Computed values

At the ωB97X-D3(BJ) level, gaseous RuOCl2 (name: dichlorooxoruthenium) (remark: a ground state's spin is unsure) shows an interatomic distance d(Ru-O) of 1.588 Å, a distance from the ruthenium centre to a ligand chlorine atom of 2.194 Å, an angle subtended at Ru by two Cl atoms of 110 degrees and an angle between the Ru–Cl and Ru–O bonds of 125 degrees.
At the DFT (r2SCAN) level, interstitial O near the interface of HfO2/SiO2 on Si(001) (0.6 Å into the Si from interface 1, the upper (001) face of Si against SiO2, bonded to 2 Si at charge 0, bonded to 2 Si at charge -2) (remark: one site in one model; a metastable level in HSE06; the same calculation in HSE06 missed its lab check) shows a -1/-2 CTL with respect to the VBM of Si of 0.59 eV.
At the rev-vdW-DF2 level, C2 adsorbed on the Ni(111) surface shows a d_min(C–Ni), adsorbate C to surface Ni of 1.84 Å and an adsorbate C–C bond length of 1.34 Å.
At the PBEsol on HSE06 geometries level, an N vacancy (charge +1; 3.7 Å into the amorphous Si4O5N2 from the interface; nearest its centre are O at 0.2 Å, Si at 1.7 Å and Si at 1.7 Å) in a stack of Si(001) with an overlayer of Si4O5N2 (remark: atoms' shifts narrowly missed their lab check; one small model of the interface; atoms move off their sites) shows a defect-induced initial-state O 1s binding-energy shift for one atom 2.7 Å from the defect center (3rd highest value among 3 site types at that distance) of 0.93 eV, a defect-induced chemical shift of the oxygen 1s binding energy (initial state, one atom, 2nd highest value among 3 environments at 2.7 Å from the defect centre) of 1.02 eV, a defect-induced O 1s BE shift without final-state effects (one atom 2.7 Å from the defect center, maximum signed value of the 3 site types there) of 1.08 eV, a change in O 1s binding energy on introducing the defect (initial-state model, 2-atom average at 2.8 Å from the defect centre) of 0.90 eV, an initial-state shift in the 2p binding energy of one silicon atom caused by the defect centered 3.8 Å away of 0.62 eV and an initial-state shift in the 2p binding energy of one silicon atom caused by the defect centered 3.9 Å away of 0.62 eV.
According to r2SCAN-D4//ωB97X-D3(BJ), the gas-phase dissociation Ru(Me-amd)2 → Ru(Me-amd) + Me-amd (Me-amd: N,N'-dimethylacetamidinato) (remark: not checked against measurements; a ground state's spin is unsure) has a D_0 of 4.50 eV.
According to DFT (PBEsol), the band of the bend of SiH bonded to three Si (2 modes per cell) at the reacting site after the step SiH4(g) → SiH3* + H* (at the two atoms of one dimer (bare Si and bare Si)) on (2×1) reconstruction of clean Si(001) (simulation cell of 2.4 nm²) (remark: the product may have lower forms) has a harmonic band position averaged over modes with intensities as weights of 581 cm^-1.
According to transition-state theory with Eckart tunneling on ωB97M-V//ωB97X-D3(BJ), the gas-phase protolysis CoCp(CO)2 + HCl → CoCl(CO)2 + CpH (remark: this method missed its lab check on rates; needs a change of spin, so may be far slower) has a log10(k∞/cm³ molecule⁻¹ s⁻¹) at 100 °C on the triplet surface of -19.9, a log10(k∞/cm³ molecule⁻¹ s⁻¹) at 200 °C on the triplet surface of -18.3, a log10(k∞/cm³ molecule⁻¹ s⁻¹) at 300 °C on the triplet surface of -17.2 and a log10(k∞/cm³ molecule⁻¹ s⁻¹) at 400 °C on the triplet surface of -16.4.
At the hybrid DFT (HSE06) level, a vacancy of Ge in free-standing monolayer GeS (puckered) (remark: the defect holds the carrier little better than the perfect sheet does; an unsure charge correction; such values missed their lab check) shows a charge-state transition level (2+/+) referenced to the VBM of -0.61 eV, a charge-state transition level (2+/+) under the CBM of 3.07 eV and a vacuum-referenced (+2/+1) charge transition level of -6.20 eV.
At the DFT (PBEsol) level, F at the coincidence interface of Ir(111) with Ta-terminated WC-type TaN(0001) (one solute atom per 1.02 nm², matched at 16:13 surface cells, rotated by 13.9°, TaN strained by 2.7% and 2.7%) (remark: the same calculation in r2SCAN missed its lab check; an idealized interface, with no sites tried inside the TaN; the conductor would break within itself first) shows a Δ(2γ_int) per solute atom in the Rice-Wang model, solute on the TaN fracture surface (negative = embrittling) of -2.97 eV.
At the harmonic transition-state theory on optB88-vdW//rev-vdW-DF2 level, the reaction Ni(CH3CH(CH2)CH3)(tmeda)Cl* → Ni(CH3C(CH2)CH3)(tmeda)Cl* + H* on Al/Ni-terminated NiAl(110) (tmeda: tetramethylethylenediamine) (remark: the same calculation in rev-vdW-DF2 missed its lab check on barriers) shows a lg(k_fwd/s⁻¹) at 200 °C of 1.2, a lg(k_fwd/s⁻¹) at 300 °C of 3.3, a lg(k_fwd/s⁻¹) at 400 °C of 4.9 and a base-10 logarithm of the per-site reverse rate constant in s⁻¹ at 300 °C and unit coverages of 3.6.
According to r2SCAN + Landauer transport, the C54 TiSi2(001) / 7 atomic planes of Ta-terminated rock-salt TaN(111) / C54 TiSi2(001) junction (bottom layer first, surface-cell ratio 3:7:3, strain ≤ 0.4%, close-packed rows twisted 18° at the lower interface and 18° at the upper, axes ordered a < b < c) (remark: this method missed its lab check on sharp joins of pure metals; an idealized interface; a lower structure may exist) has an area-specific resistance of 3.91 fΩ m², a mean electron reflectivity of 67.9 % and a conductance per area from the Landauer formula of 0.1734 ×10¹⁵ S/m².
According to PBE0-D3(BJ)//ωB97X-D3(BJ), the gas-phase dissociative electron attachment e⁻ + IrCp(CNMe) → IrCp⁻ + CNMe (CNMe: methyl isocyanide) (remark: not checked against measurements; a ground state's spin is unsure) has a thermodynamic threshold (T = 0 K) of 2.00 eV.
According to DFT (r2SCAN), an O atom (bonded to 1 In and 3 Ga; 3.79 Å from the defect) at an O vacancy (charge +2; the missing O was bonded to 3 In and 1 Ga; nearest metals Ga at 2.1 Å, In at 2.4 Å, In at 2.6 Å, Ga at 3.2 Å and In at 3.3 Å) in amorphous indium gallium oxide with an atomic In:Ga ratio of 2:1 (remark: such values missed their lab check; a learned potential made the glass) has a ¹⁷O QCC (C_Q) of -2.42 MHz and a quadrupole asymmetry parameter η of 0.66.
According to DFT (r2SCAN), a Ga atom (bonded to 4 O; 3.54 Å from the defect) at interstitial H (charge -1; as a hydroxyl; nearest metals Zn at 2.5 Å, Ga at 2.5 Å, In at 2.7 Å, Ga at 2.8 Å and Ga at 2.8 Å) in amorphous phase of In-Ga-Zn-O with 2:2:1 cation stoichiometry (remark: not checked against measurements; a learned potential made the glass; metals trap two of the electrons, and in HSE06 such forms are almost never as stable as charge +1; without the cell's charged background, about 0.2 eV higher per unit of positive charge; with the core hole its sign may differ) has a Ga 1s binding energy shift in the initial-state approximation, relative to the Ga mean in the pristine film of 0.53 eV and a change in the atom's initial-state Ga 1s binding energy on introducing the defect of -0.01 eV.
At the one-shot HSE06 on r2SCAN+rVV10 orbitals and geometries level, a free-standing HfO2 slab (parent phase: monoclinic P21/c, orientation: (111), cation layers: 5) (with 1 adsorbed HF per face in a 49 Å² surface unit cell) (remark: not checked against measurements) shows a surface energy γ (mean of both faces, relative to the crystal and free HF at 0 K) of 0.65 J m-2, a formation energy relative to monoclinic P21/c bulk and gas-phase HF at 0 K of 197.5 meV per cation and a binding energy per adsorbed HF relative to the pristine film (negative for favorable binding) of -2.122 eV.
According to hybrid DFT (HSE06), wurtzite AlN with Zn on 25% of the cation sites and Ta on 12.5% of the cation sites (stress-free, one quasi-random Al30Zn12Ta6N48 cell) has a longitudinal bulk acoustic wave velocity along the c axis, open circuit of 7.65 km s⁻¹.
At the transition-state theory on optB88-vdW//r2SCAN+rVV10 level, the reaction O-H* + Ru(dmbd)(CO)3 → O-Ru(CO)3(dmbd·H)* (Ru(dmbd)(CO)3 = tricarbonyl(2,3-dimethylbutadiene)ruthenium) at a full inhibitor layer of (dimethylamino)trimethylsilane (bound by SiMe3(NMe2) + H* → SiC3H9* + C2H7N; 2.8 per nm²), less one molecule per cell, on a-SiO2 (4.1 OH/nm²) (1.45 nm² supercell, gas pressure 10 Pa) (remark: not checked against measurements; one patch of a glass that a learned potential made; the product can fall back, so it assumes a further step that takes 1 s; the slab has a lower form; with estimated vibrations) shows a base-10 logarithm of the per-site net rate in s⁻¹ at 150 °C, assuming no competing reactions of -19.5, a base-10 logarithm of the per-site net rate in s⁻¹ at 250 °C, assuming no competing reactions of -17.9 and a base-10 logarithm of the per-site net rate in s⁻¹ at 350 °C, assuming no competing reactions of -17.7.
At the ωB97X-D3(BJ) level, gaseous TaF4(OtBu) (name: (tert-butoxo)tetrafluorotantalum) shows a shortest center-to-ligand Ta-F distance of 1.876 Å, a largest Ta–F separation between centre and ligand of 1.890 Å, an interatomic distance d(Ta-O) of 1.825 Å, a smallest F–Ta–F bond angle of 86 degrees, a ∠(F–Ta–F)_max of 165 degrees and a minimum bond angle θ(F–Ta–O) of 97 degrees.
At the DFT (r2SCAN) level, a Si dangling bond (backed by three Si, a centre of the Pb family) near the interface of SiO2 on Si(001), model 2 (1.1 Å on the silicon side of interface no. 1) (remark: one site in one model; one charge is only metastable; the same calculation in HSE06 failed its lab check) shows a +1/0 CTL with respect to the VBM of Si of -0.27 eV.
According to DD-RSH-CAM, ruthenium in an interstitial position (Ru(i)) in anatase TiO2 [#141] has a r_min(Ru–O), charge state q = +6 of 1.81 Å, a r_min(Ru–O), charge state q = +3 of 1.94 Å, a r_min(Ru–O), charge state q = +2 of 2.00 Å and a r_min(Ru–O), charge state q = 0 of 2.07 Å.
According to PBEsol (partly with r2SCAN force constants) + T-matrix and Boltzmann transport, copper in an interstitial position (Cu(i)) in 4H-SiC (4H, q = +1, n_def = 1×10²⁰ cm⁻³, without phonon-carrier scattering, isotropic average) (remark: the same calculation in r2SCAN missed its lab check on dopants that give free carriers; the defect's scattering is probably a little low; from a small supercell, whose images affect the defect strongly) has a lattice thermal conductivity κL at 200 K of 277 W/m·K, a lattice thermal conductivity κL at 400 K of 128 W/m·K and a lattice thermal conductivity κL at 600 K of 87.5 W/m·K.
According to DFT (r2SCAN), a free-standing 0.83 nm diameter [2-1-10] nanowire of MoP [P-6m2] (12 atoms per repeat, as Mo6P6, 300 K, current along the wire) (remark: not checked against measurements; magnetic here, unlike the bulk, perhaps spuriously; functionals differ widely on its moments) has a ballistic conductance of 3.49 G₀, a ballistic electrical conductance divided by cross-section area of 0.506 ×10¹⁵ S/m², a ballistic conductance per area normalized to the bulk value of 0.844, a conductivity relative to bulk at the same constant relaxation time of 0.537 and a majority-spin fraction of the ballistic conductance of 53 %.
According to CCSD(T)//ωB97X-D3(BJ), the gas-phase dissociation MoCl2(OEt) → MoCl2 + OEt (remark: not checked against measurements; a structure keeps a stray imaginary mode) has a D_0 of 3.98 eV.
According to optB88-vdW//rev-vdW-DF2, the reaction MoO2Br2* + SiH3* → MoO2Br* + SiH3Br* on the Si-terminated Mo3Si(110) surface (remark: the same calculation in rev-vdW-DF2 missed its lab check; close to its periodic image, so may depend on the cell's size; a lower path, on which other bonds change too, may exist) has an E_act vs. separately adsorbed reactants of 0.86 eV.
At the ωB97M-V//PBE0-D3(BJ) in PySCF level, the gas-phase reaction [NbH5]2 → 2 NbH5 (remark: not checked against measurements; unsure, as CCSD(T) disagrees) shows a ΔH_298K of dissociation of 266.3 kJ mol⁻¹.
At the HSE06 on r2SCAN geometries level, an O atom (bonded to 1 In and 2 Ga; 3.63 Å from the defect) at interstitial H (charge +1; as a hydroxyl; nearest metals Ga at 2.5 Å, In at 2.6 Å, In at 2.8 Å, Zn at 2.8 Å and Ga at 2.8 Å) in non-crystalline InGaZnO4 (remark: such values missed their lab check; a learned potential made the glass) shows a ¹⁷O QCC (C_Q) of -4.62 MHz.
According to transition-state theory with Eckart tunneling on r2SCAN-D4//ωB97X-D3(BJ), the gas-phase abstraction Pt(CH3)2(cod) + OH → Pt(cyclo[CH2CH2CHCHCH2CHCHCH])(CH3)2 + H2O (cod: 1,5-cyclooctadiene) (remark: not checked against measurements; overstated, as the saddle lies below the reactants) has a log10 k at 100 °C (high-pressure limit, k in cm³ molecule⁻¹ s⁻¹) of -9.3, a log10 k at 200 °C (high-pressure limit, k in cm³ molecule⁻¹ s⁻¹) of -9.3, a log10 k at 300 °C (high-pressure limit, k in cm³ molecule⁻¹ s⁻¹) of -9.5 and a log10 k at 400 °C (high-pressure limit, k in cm³ molecule⁻¹ s⁻¹) of -9.8.
At the CCSD(T)//PBE0-D3(BJ) level, the gas-phase reaction ZrCl4 → ZrCl3 + Cl (remark: not checked against measurements) shows a bond dissociation enthalpy (BDE) at 298 K of 469.7 kJ mol⁻¹.
According to RPBE, Si at the coincidence interface of Ru(0001) with Si-terminated 3C-SiC(111) (A = 0.76 nm² per solute, coincidence lattice of 4:3 surface meshes, azimuthal rotation 30°, SiC strained by 1.4% and 1.4%) (remark: the same calculation in r2SCAN missed its lab check; an idealized interface, with no sites tried inside the SiC; includes a transfer of charge that parted faces wouldn't have) has a Δ(2γ_int) per solute atom in the Rice-Wang model, solute on the SiC fracture surface (negative = embrittling) of -0.18 eV.
According to harmonic transition-state theory on rev-vdW-DF2, SiHN(CH3)2(ads) → SiN(CH3)2(ads) + H(ads) on C54-TiSi2(131) (Si/Ti termination, a < b < c) (remark: this method missed its lab check on barriers) has a lg(k_fwd/s⁻¹) at 200 °C of 8.9, a lg(k_fwd/s⁻¹) at 300 °C of 9.8, a lg(k_fwd/s⁻¹) at 400 °C of 10.4 and a base-10 logarithm of the per-site reverse rate constant in s⁻¹ at 300 °C and unit coverages of 9.1.
At the PBE0-D3(BJ)/SMD//B3LYP-D4 with no outer waters level, the aqueous half-reaction [Ir(OH)2(H2O)4]²⁺ + H⁺ + e⁻ ⇌ [Ir(OH)(H2O)5]²⁺ (remark: the same calculation in ωB97M-V/SMD missed its lab check; the method's mean absolute error on like measurements is 0.38 V) shows a standard half-cell reduction potential versus SHE of 1.07 V.
According to transition-state theory on ωB97M-V//PBE0-D3(BJ), the gas-phase reaction Ir(Me-amd)(chd) + NH3 → Ir(NH2)(chd) + HMe-amd (Me-amd: N,N'-dimethylacetamidinato, chd: 1,3-cyclohexadiene) (remark: not checked against measurements; the saddle lies below the separated products; the reactants first form a complex; the barrier from the reactants' complex may be much higher) has a log10(k′/s⁻¹), with k′ the pseudo-first-order rate constant at 100 Pa co-reactant and 200 °C of -0.8, a log10(k′/s⁻¹), with k′ the pseudo-first-order rate constant at 100 Pa co-reactant and 300 °C of 0.9 and a log10(k′/s⁻¹), with k′ the pseudo-first-order rate constant at 100 Pa co-reactant and 400 °C of 2.1.